Simulation summary

When an adsorbed molybdenum cluster of 6 atoms on clean ZrN(100) (lowest form found, unreacted with the surface) is calculated with RPBE (remark: the same calculation in r2SCAN+rVV10 missed its lab check; the program warned about an electronic state), the binding energy per atom against isolated adatoms (positive if bound) is 1.61 eV, the energy to detach one atom as an isolated adatom is 2.12 eV, the energy per atom relative to the bulk metal is 1.63 eV, the binding energy per atom against free atoms (positive if bound) is 4.02 eV, the energy to split into adsorbed clusters of 4 and 2 atoms is 2.20 eV and the energy to split into adsorbed clusters of 3 and 3 atoms is 3.50 eV.